Computed values

## ordered In0.5Al0.5N in #166
PBE results
a-axis length: 3.102 angstrom
c: 15.40 angstrom
D_calc: 6.591 g/cm³
mean nearest-neighbour distance: 2.158 angstrom
shortest interatomic distance: 2.108 angstrom

## GaInPAs in #8, (010)-oriented surface, 8.2 Å film
PBE+D3 results
IP: 5.25 eV

## ordered Ga0.2Al0.8As in #44, (100)-oriented surface, 4.0 Å film
MACE-MPA-0 (machine-learned potential) results
γ_surf: 0.61 J/m2

## GaLiO2 in #33, (100)-oriented surface, 13.5 Å film
LDA results
conduction band minimum below the vacuum level: 4.10 eV